Computed values

Within HSE06, a 2D sheet of rhombohedral InSbSe₃ (space group R3m) (1L) (remark: doubtful) is found to have an electron affinity of 4.93 eV.